[r2SCAN+rVV10] C7H13N3 (P-1, no. 2): hole mass along an axis tilted 14° from [101] = 2.1 mₑ, hole mass along an axis tilted 25° from [11−1] = 3.1 mₑ, hole mass along an axis tilted 19° from [1−10] = 8.6 mₑ
[r2SCAN+rVV10] titanium(IV) nitrate (P2_1/c, no. 14): effective hole mass along a direction tilted 25° from the normal to the b–c plane = 16 mₑ, hole band mass in a direction inclined at 25° to [001] = 24 mₑ, b-axis hole effective mass = 35 mₑ
[r2SCAN+U+rVV10] RbNaMnBr4 (P2_1/m, no. 11): b-axis hole effective mass = 0.51 mₑ
[r2SCAN+rVV10] Np2ZrS6 (C2/m): hole effective mass at 3° from the normal to the ab plane = 1.7 mₑ, b-axis hole effective mass = 3.5 mₑ, hole effective mass at 3 degrees from the crystallographic a direction = 12 mₑ
[r²SCAN] Ag3RuO4 (P-1, no. 2): hole mass along an axis tilted 6° from [011] = 13 mₑ, effective hole mass along a direction tilted 7° from the normal to the b–c plane = 44 mₑ
[r²SCAN] Ca3B2N4 (C2/m, no. 12): b-axis hole effective mass = 0.62 mₑ, effective hole mass along a direction tilted 12° from the normal to the b–c plane = 1.2 mₑ, hole band mass in a direction inclined at 12° to [001] = 4.0 mₑ
[r²SCAN] In2F3 (P-1): hole mass along an axis tilted 22° from [11−1] = 0.30 mₑ, hole mass along an axis tilted 12° from [111] = 2.7 mₑ, hole mass along an axis tilted 6° from [1−10] = 5.8 mₑ
[r²SCAN] NaP3O8 (C2/m, no. 12): hole mass along an axis tilted 14° from [101] = 10 mₑ, mh* perpendicular to that direction = 1.2 mₑ
[r²SCAN] GdCmZr2O7 (Imma, no. 74): b-axis hole effective mass = 5.3 mₑ, c-axis hole effective mass = 9.3 mₑ, effective mass of holes in the a direction = 16 mₑ
[r²SCAN] strontium titanate (R-3c, no. 167): effective mass of holes in the a–b plane = 2.0 mₑ, c-axis hole effective mass = 2.0 mₑ
[r2SCAN+rVV10] NaAgS5 (P2/c, no. 13): hole band mass in a direction inclined at 11° to [001] = 0.99 mₑ, b-axis hole effective mass = 1.8 mₑ, effective hole mass along a direction tilted 11° from the normal to the b–c plane = 6.0 mₑ
[r2SCAN+rVV10] C36H16F10O2 (P-1, no. 2): hole effective mass at 4 degrees from the crystallographic a direction = 5.3 mₑ
[r2SCAN+rVV10] C9H5NO3 (Pbcn, no. 60): effective mass of holes in the a direction = 9.5 mₑ, c-axis hole effective mass = 17 mₑ
[r2SCAN+rVV10] K3AgZr2Se6 (C2/m): b-axis hole effective mass = 0.57 mₑ, hole effective mass at 7 degrees from the crystallographic a direction = 0.75 mₑ, hole effective mass at 7° from the normal to the ab plane = 8.8 mₑ
[r²SCAN] double perovskite strontium magnesium tungstate (I4/m, no. 87): effective mass of holes in the a–b plane = 3.2 mₑ, c-axis hole effective mass = 1.4 mₑ
[r2SCAN+rVV10] RhSeF (C2/m, no. 12): b-axis hole effective mass = 2.3 mₑ, effective mass of holes in the a direction = 3.4 mₑ, mh* (⊥ ab plane) = 6.1 mₑ